| formula | symmetry | system | theory | remark | result |
|---|---|---|---|---|---|
| Cs2Al2O5 | Cm | - | r2SCAN+rVV10 | - | magnetic moment 0.0 μB/atom |
| BeMg15Te8S8 | C2 | (201) face | r2SCAN | - | surface energy 0.5 J m⁻² |
| Mg2In2S5 | P-3m1 | - | r2SCAN+rVV10 | - | calculated band gap Eg 1.6 eV |
| HfY2O5 | Cmcm | - | HSE06 | - | calculated band gap Eg 5.8 eV |
| Co2PrGe2 | I4/mmm | (103) face | r2SCAN | - | work function φ 4.0 eV |
| Mn2Y2O7 | Fd-3m | (111) face | r2SCAN+rVV10 | may be polar | surface energy 1.7 J m⁻² |
| Y5Ge4 | Cmce | (010) surface | r2SCAN | - | work function φ 3.0 eV |
| Mn2CoNi2Li5O10 | P1 | - | r2SCAN+U+rVV10 | - | bulk modulus K 141 GPa |
| MnNi4Al3 | R-3m | - | r2SCAN | - | modulus of elasticity in shear 59 GPa; Young modulus 159 GPa |
| TiZr7Ba8O24 | Pm-3m | - | r2SCAN0 | - | volume 14 A^3/atom |
| SrSn2O3 | Pcca | - | r2SCAN+rVV10 | - | density ρ 4.59 g/cm^3; energy above the convex hull of competing phases 133 meV per atom; cohesive energy 4.87 eV/atom |
| V3CAs | Cmcm | - | r2SCAN | - | formation energy from the elements -0.6 eV/atom |
| BeSiAsP | I2_12_12_1 | - | r2SCAN+rVV10 | - | density ρ 3.36 g/cm^3; energy above the convex hull of competing phases 8 meV per atom; cohesive energy 4.20 eV/atom |
| Sb2POF13 | P2_1/c | - | r2SCAN | - | high-frequency dielectric constant ε∞ (r2SCAN) 1.97 |
| ordered Mg1.5Cd1.5Rh | R3m | (02-21) face | r2SCAN | - | surface energy 1.0 J m⁻² |
| Mo2Mg4O9 | C2/c | - | HSE06 | - | calculated band gap Eg 1.8 eV |
| TiY4N5 | Immm | - | r2SCAN | - | density ρ 5.82 g/cm^3; energy above the convex hull of competing phases 113 meV per atom; cohesive energy 6.35 eV/atom; D(EF) 0.21 per eV per atom |
| As2Te2Se | R-3m | Sb_Se | the study of a defect (r2SCAN+rVV10, against HSE06's band edges) | - | energy of formation of the defect with the Fermi energy at the gap centre, in the growth limit that favours it 1.06 eV |
| Al4Rh3 | R-3m | - | r2SCAN | - | bulk modulus K 173 GPa |
| Au6Sr | I4/mmm | - | r2SCAN | - | modulus of elasticity in shear 22 GPa; Young modulus 62 GPa |
| Rb2TeSe4 | C2/m | (310) face | r2SCAN+rVV10 | - | surface energy 0.3 J m⁻² |
| Ag3CsSe2 | C2/m | - | r2SCAN+rVV10 | - | particle elongation (Gibbs–Wulff construction) 1.19; equilibrium crystal shape (ECS) flatness 1.08; dominant facet family's share of the equilibrium crystal shape (ECS) area 23 %; area-averaged γ of the equilibrium crystal shape (ECS) 0.44 J m⁻²; formation energy of a 5-nanometer particle -0.439 eV/atom; sphericity Ψ of the equilibrium particle shape 0.92 |
| Sc2FeSi2 | C2/m | (001) surface, no spin | PBEsol | - | surface energy 1.6 J m⁻² |
| scheelite-type BaWO4 | I41/a | - | HSE06 | - | high-frequency relative permittivity 3.13; minimum optical phonon frequency at q = 0 65 1/cm; wavenumber of the highest vibrational mode at the Brillouin zone center with TO–LO splitting 960 1/cm |